Q: What does r2SCAN+D3(BJ) give for a sheet of SbSeCl (P3m1) (3 layers)?
A: The mean nearest-neighbour distance is 2.803 Å, the thickness t measured between outermost atomic centres is 15.60 Å and the mean interlayer spacing ⟨d⟩ is 6.177 Å.

Q: What does HSE06 give for the (010) surface of Cd3Zn2SeTe4 (Imm2) (4.4 Å film)?
A: The mean nearest-neighbour distance is 2.621 Å, the distance between the top and bottom atomic planes of the slab is 2.988 Å and the shortest interatomic distance is 2.511 Å.

Task: estimate the r²SCAN result for the (11-20) surface of V2Mn3CoSi2 (R3m) (7.9 Å film) (remark: doubtful).
Answer: mean nearest-neighbour distance 2.381 Å, distance between the top and bottom atomic planes of the slab 6.436 Å and shortest interatomic distance 2.281 Å

Task: estimate the PBEsol result for the (101) tetragonal V2Co2Zn surface (P4/mbm, no. 127) (9.9 Å thick layer).
Answer: mean nearest-neighbour distance 2.334 Å, distance between the top and bottom atomic planes of the slab 9.046 Å and shortest interatomic distance 2.176 Å

Q: What does r²SCAN give for the (11-20) surface of Rh3Zn2Sb (P-3m1) (4.3 Å film)?
A: The mean nearest-neighbour distance is 2.592 Å, the distance between the top and bottom atomic planes of the slab is 2.658 Å and the shortest interatomic distance is 2.564 Å.

Q: What does PBEsol give for a (010)-oriented slab of CrRh2 (approximately 14 Å in thickness, {10-10}-oriented in the parent hexagonal frame, cobalt in place of the outermost rhodium) (remark: doubtful)?
A: The mean nearest-neighbour distance is 2.548 Å, the thickness t measured between outermost atomic centres is 11.84 Å and the separation between a replacement atom and the closest atom in the rest of the thin film is 2.478 Å.

Q: What does r²SCAN give for the (11-20) rhombohedral MgHf2C surface (R3m, no. 160) (6.5 Å thick layer)?
A: The mean nearest-neighbour distance is 2.363 Å, the distance between the top and bottom atomic planes of the slab is 4.838 Å and the shortest interatomic distance is 2.086 Å.

Q: What does r²SCAN give for the (001) surface of Sc3MnC3 (Cmcm) (7.0 Å film)?
A: The mean nearest-neighbour distance is 1.986 Å, the distance between the top and bottom atomic planes of the slab is 4.792 Å and the shortest interatomic distance is 1.760 Å.

Q: What does r²SCAN give for the (10-11) trigonal Ba2Ca7 surface (P-31m, no. 162) (10.1 Å thick layer)?
A: The mean nearest-neighbour distance is 3.902 Å, the distance between the top and bottom atomic planes of the slab is 9.354 Å and the shortest interatomic distance is 3.772 Å.

Task: estimate the PBEsol result for the (010) surface of SnGeSeTe (Cc) (12.6 Å film).
Answer: mean nearest-neighbour distance 2.689 Å, distance between the top and bottom atomic planes of the slab 10.73 Å and shortest interatomic distance 2.548 Å

Task: estimate the PBEsol result for the (100) surface of Sc5AsSe4 (Immm) (7.6 Å film).
Answer: mean nearest-neighbour distance 2.626 Å, distance between the top and bottom atomic planes of the slab 6.168 Å and shortest interatomic distance 2.548 Å

Q: What does r²SCAN give for the (11-20) rhombohedral Zr3C surface (R-3m, no. 166) (8.1 Å thick layer)?
A: The mean nearest-neighbour distance is 2.412 Å, the distance between the top and bottom atomic planes of the slab is 6.434 Å and the shortest interatomic distance is 2.145 Å.

Q: What does PBEsol give for the (010) monoclinic LiSeAsS surface (Cm, no. 8) (13.2 Å thick layer)?
A: The mean nearest-neighbour distance is 2.356 Å, the distance between the top and bottom atomic planes of the slab is 10.60 Å and the shortest interatomic distance is 2.179 Å.

Q: What does r²SCAN give for the (110) cubic AgSnSb surface (F-43m, no. 216) (4.8 Å thick layer)?
A: The mean nearest-neighbour distance is 2.795 Å, the distance between the top and bottom atomic planes of the slab is 2.666 Å and the shortest interatomic distance is 2.790 Å.

Task: estimate the HSE06 result for the (010) monoclinic Sr2PbSnO6 surface (P21/c, no. 14) (5.9 Å thick layer).
Answer: mean nearest-neighbour distance 2.095 Å, distance between the top and bottom atomic planes of the slab 5.032 Å and shortest interatomic distance 1.939 Å

Q: What does PBEsol give for a (101) film of Mg2Pt4Pd2B (about 9 Å thick ({111} on the underlying cubic axes), with Cd for the outermost Mg)?
A: The mean nearest-neighbour distance is 2.231 Å, the thickness t measured between outermost atomic centres is 7.323 Å and the separation between a replacement atom and the closest atom in the rest of the thin film is 2.818 Å.